First-principles data

G₀W₀@r2SCAN, before the exciton predicts that GeH3Rb (Pnma, No. 62) has a calculated G₀W₀ quasiparticle gap (excitonic effects neglected) of 4.62 eV.

G₀W₀@r2SCAN, before the exciton predicts that antifluorite Rb2S has a calculated G₀W₀ quasiparticle gap (excitonic effects neglected) of 3.87 eV.

G₀W₀@r2SCAN, before the exciton gives calcite-type AlBO3 (R-3c) a calculated G₀W₀ quasiparticle gap (excitonic effects neglected) of 9.44 eV.

G₀W₀@r2SCAN, before the exciton predicts that LaN5SiTh2 (I4/mcm, No. 140) has a calculated G₀W₀ quasiparticle gap (excitonic effects neglected) of 2.69 eV.

G₀W₀@r2SCAN, before the exciton gives Ba4Cl2S3 (R-3m, No. 166) a calculated G₀W₀ quasiparticle gap (excitonic effects neglected) of 4.44 eV.

G₀W₀@r2SCAN, before the exciton predicts that LiNaS (Pnma, No. 62) has a calculated G₀W₀ quasiparticle gap (excitonic effects neglected) of 5.54 eV.

G₀W₀@r2SCAN, before the exciton predicts that alpha-AlLiO2 (R-3m, No. 166) has a calculated G₀W₀ quasiparticle gap (excitonic effects neglected) of 10.10 eV.

G₀W₀@r2SCAN, before the exciton predicts that BaHMgP (P4/nmm, No. 129) has a calculated G₀W₀ quasiparticle gap (excitonic effects neglected) of 2.72 eV.

G₀W₀@r2SCAN, before the exciton predicts that simmonsite (AlF6LiNa2) has a calculated G₀W₀ quasiparticle gap (excitonic effects neglected) of 13.33 eV.

G₀W₀@r2SCAN, before the exciton predicts that F6GeK2Sn (Pm, No. 6) has a calculated G₀W₀ quasiparticle gap (excitonic effects neglected) of 6.75 eV.

G₀W₀@r2SCAN, before the exciton gives NaIn4Br5 (Amm2) a calculated G₀W₀ quasiparticle gap (excitonic effects neglected) of 2.65 eV.

G₀W₀@r2SCAN, before the exciton gives O4TcTl (I4_1/a, No. 88) a calculated G₀W₀ quasiparticle gap (excitonic effects neglected) of 4.44 eV.

G₀W₀@r2SCAN, before the exciton predicts that Cs2Li2SnO4 (P-1) has a calculated G₀W₀ quasiparticle gap (excitonic effects neglected) of 5.31 eV.

G₀W₀@r2SCAN, before the exciton predicts that H2SiO2 (Im-3) has a calculated G₀W₀ quasiparticle gap (excitonic effects neglected) of 10.76 eV.

G₀W₀@r2SCAN, before the exciton predicts that tetragonal inverse spinel Mg2O4Sn has a calculated G₀W₀ quasiparticle gap (excitonic effects neglected) of 5.79 eV.

G₀W₀@r2SCAN, before the exciton predicts that Ba4Cl2Se3 (R-3m, No. 166) has a calculated G₀W₀ quasiparticle gap (excitonic effects neglected) of 4.16 eV.